| Formula | Space group | Method | Result |
|---|---|---|---|
| C₁₀H₆Tl₂F₄N₄ | C2/m, #12 | PBEsol+D3 | calculated energy gap 1.90 eV |
| yttrium gallium aluminum nitride (Y₄GaAlN₆) | C2/m, #12 | GGA-PBEsol | E_f -1.33 eV/atom |